First-principles data

Zr2S3Te (Pmn21) by r2SCAN+rVV10 => lowest zone-centre optic mode frequency (negative when imaginary) 16.19 cm⁻¹
Au2Ag2SnSb (#160) by PET-OMAD-S (machine-learned potential) => formation enthalpy 0.0 eV/atom
Ca2PdAuP2 (P-6m2) by r2SCAN => density 6.053 g/cm3, mean nearest-neighbor separation 2.634 angstrom, lattice parameter a 4.152 angstrom, unit cell dimension c 8.186 angstrom, Au-site bond length averaged over the 3 nearest neighbours 2.397 angstrom
CGe3Si8 (#156) by r2SCAN => density 3.295 g/cm3, mean nearest-neighbor separation 2.256 angstrom, lattice parameter a 3.778 angstrom, unit cell dimension c 18.54 angstrom, C-site bond length averaged over the 4 nearest neighbours 2.164 angstrom
SiSn (Imm2), -4.5% uniaxial strain along [001], other dimensions held by GFN1-xTB (tight binding) => ΔE vs. the undeformed cell 15.63 meV/atom, uniaxial tensile stress (negative in compression) -3.910 GPa
TiCu2Al (#225), -3% uniaxial strain along [110] by HISS => lowest zone-centre optic mode frequency (negative when imaginary) 147.8 cm⁻¹
Bi2Se3 (#167) by PBEsol => lowest zone-centre optic mode frequency (negative when imaginary) 28.71 cm⁻¹
Nb3CoIr2Al6 (#65) by SCAN => calculated VBM–CBM gap 0.0 eV
CsIrSe2 (#194), on the lattice of CsIrS2 by B3LYP => calculated minimum vertical band gap 2.416 eV
CaCu4Tl (F-43m) by vdW-DF-C09 => D(E) averaged from about 0.2 eV below to about 0.2 eV above E_F 0.475 states/eV per atom, arithmetic mean of the Voigt and Reuss shear moduli 44.84 GPa, E_VRH 116.8 GPa, C11 146.6 GPa, C12 74.51 GPa, C44 51.90 GPa
ZrZn2Ga (#225) by WC => calculated VBM–CBM gap 0.0 eV
Mo4S5Se3 (#6) by rVV10 => Mo-site bond length averaged over the 6 nearest neighbours 2.521 angstrom
CoPSe (P213) by r2SCAN => cell volume per atom 15 Å^3/atom
Ga2Si2O7 (#12) by PBEsol => low-frequency dielectric constant 17
ScZrRuCo (#99) by PET-OMat-S (machine-learned potential) => formation enthalpy -0.5 eV/atom
chalcopyrite BeGeP2 by HSE06 => calculated minimum vertical band gap 1.909 eV
HgSbOSe (#5) by WC => hole eff. mass (directional harmonic avg.) 0.621 mₑ
Hf2WIn (P4/mmm) by AM05 => lowest zone-centre optic mode frequency (negative when imaginary) 99.51 cm⁻¹
CdHg3ZnSe5 (Imm2), at 4 GPa by r2SCAN (remark: without LO-TO splitting) => ω_max(Γ) 221 cm⁻¹
AgCoSe2 (#12) by HSE06 => calculated VBM–CBM gap 0.6 eV
Hf4CO3 (#221) by MS0 => calculated VBM–CBM gap 0.0 eV
YMg3 (#194), on the lattice of YAl3 by r2SCAN => D(E) averaged from about 0.2 eV below to about 0.2 eV above E_F 0.562 states/eV per atom
B2PAs (#115) by r2SCAN => low-frequency dielectric constant 9
MgCd3Se4 (#160) by r2SCAN => cell volume per atom 28 Å^3/atom